Task: estimate the r²SCAN on HSE06 geometries result for the $\mathrm{Ba_{Hf}}$-$\mathrm{Ba_{Hf}}$ complex in baddeleyite-type HfO$_{2}$ (charge -1, spin 1/2, about C1 symmetry, nucleus: Hf with 7 O at 2.01 to 2.28 Å, 2.01 Å from the atom with the most spin) (remark: this charge is never the stable one; the isotropic part lacks core polarization).
Answer: isotropic component of the ¹⁷⁷Hf hyperfine tensor -24.2 MHz and ¹⁷⁷Hf dipolar HFC A$_{dip}$ (A∥ = A$_{iso}$ + 2A_dip) -0.66 MHz